Calculated properties

## CdAsP (space group I212121), at 600 K
r²SCAN results
cubic forces at classical thermal displacements percent of harmonic: 24
four phonon percent of heat carrying phonons scattering: 14
tunnelling percent of conductivity: 6

## trigonal mercury tin selenide HgSnSe (space group P3m1)
HSE06+SOC results
undoped Seebeck coefficient (300 K): -16 μV/K
undoped Seebeck coefficient (600 K): -27 μV/K
undoped Seebeck coefficient (900 K): -34 μV/K